crystal; system; functional; remark; result
Si–O–N glass (35.5 at.% Si, 51.6 at.% O and 12.9 at.% N); -; r2SCAN+rVV10; "a learned potential made the glass; this method failed its lab check; its conductivities tend to be low"; "Allen–Feldman thermal conductivity κAF at room temperature 0.987 W/mK; thermal diffusivity a (T = 300 K) 0.545 mm²/s"
Hf2Si2N2O5 glass; Cl_O, site-averaged; HSE; "this method failed its lab check in oxides; a learned potential made the glass; only 2 of 6 sites gave a value"; Hubbard correlation energy U_eff of the center with charge 0 -1.10 eV
SiCN:H glass (16 at.% Si, 58 at.% C, 14 at.% N and 12 at.% H, 2.920 g/cc); -; r2SCAN+rVV10; "a learned potential made the glass; the glass is under strong stress; the alloy has partly unmixed; this method failed its lab check; its conductivities tend to be low"; AF thermal conductivity at 600 K 1.98 W/mK
amorphous Hf78Ta22 oxide; -; r2SCAN+rVV10; "a learned potential made the glass; this method failed its lab check; its conductivities tend to be low"; "AF thermal conductivity at 100 K 0.396 W/mK; AF thermal conductivity at 150 K 0.545 W/mK; AF thermal conductivity at 200 K 0.660 W/mK; AF thermal conductivity at 250 K 0.746 W/mK; AF thermal conductivity at 400 K 0.888 W/mK; AF thermal conductivity at 500 K 0.933 W/mK"